DFT results

## triclinic FeNi4Li3O8 (space group P-1)
r²SCAN+U results
magnetic moment per atom: 0.31 μB per atom